First-principles data

When Ba2O (100) [P4/nmm] (5.1 Å thick film) is calculated with HSE, the computed bandgap energy is 0.00 eV.
When Y3PdZn3Ge2 [P-62m] is calculated with r2SCAN+D3(BJ), the volume is 19.2 Å3/atom.
We ran r²SCAN on the (010) surface of Pb2Sn2SeTe3 [C2/m] (8.9 Å film) and found that its surface formation energy is 0.22 J/m2.
We ran HSE on NbMoAl6 [C2/m] and found that its computed bandgap energy is 0.00 eV.
We ran GGA-PBEsol on K2LiHgF6 [Fm-3m] and found that its density is 4.593 g/cm³, its mean nearest-neighbour distance is 2.205 Å, its a-axis length is 8.330 Å and its mean interatomic distance between potassium and its 12 nearest neighbouring atoms is 2.946 Å.
When antimony incorporated on the germanium sublattice in Mg3ZnGe2O8 [R-3m] (substituted fraction x = 1/4) is calculated with GGA-PBEsol (remark: doubtful), the net μ_spin per cell is 0.121 μ_B and the highest spin moment of any atom is 0.025 μ_B.
We ran r2SCAN+rVV10 on a sheet of SnGeSb4Te8 [C2/m] (2 layers) (remark: doubtful: two programs disagree under rev-vdW-DF2) and found that its cleavage energy Ecl is 0.31 J/m2.
We ran r²SCAN on Zn substituting for Ga in perovskite YGaO3 [Pnma] (1 in 8) and found that its a-axis length is 5.579 Å, its unit-cell edge length b is 7.532 Å, its unit-cell parameter c is 5.253 Å, its average distance from the impurity site to the 6 nearest atoms is 2.037 Å and its relative change in volume per atom is 0.544 %.
When the (100) surface of TiPt8 [I4/mmm] (8.3 Å film) is calculated with GGA-PBEsol, the WF is 5.40 eV.
When K3CrH6 (110) [Fm-3m] (11.9 Å thick film) is calculated with HSE, the magnetic moment per atom is 0.30 μB/atom.
When a neutral vacancy on the barium sublattice (6-fold site) in Ba4BiI5 [Immm] (30-atom host supercell, chemical potentials taken from the elemental phases) is calculated with WC (remark: doubtful: it includes the strain energy of another functional's geometry), the formation energy is 4.21 eV.
When sodium incorporated on the ruthenium sublattice in Ru2B3 [P63/mmc] (substituted fraction x = 1/16) is calculated with r2SCAN+D3(BJ), the ΔE_sub is 5.03 eV.
When iodine incorporated on the tellurium sublattice (site 2 of 3) in Sb4Se3Te3 [Cm] (substituted fraction x = 1/9) is calculated with r2SCAN+D3(BJ), the ΔE_sub is 0.08 eV.
When In2PAs (100) [Pmn21] (4.2 Å thick film) is calculated with HISS, the conduction band minimum below the vacuum level is 3.40 eV.
We ran HSE on a neutral vacancy on the gold sublattice in MnAu2Al [P4/mmm] (32-atom host supercell, chemical potentials taken from the elemental phases) (remark: not the ground state; doubtful: it includes the strain energy of another functional's geometry) and found that its formation energy is 0.83 eV.
We ran rev-vdW-DF2 on V3Cr3Pd2 [R32] (remark: doubtful) and found that its ΔEf is 0.03 eV atom⁻¹.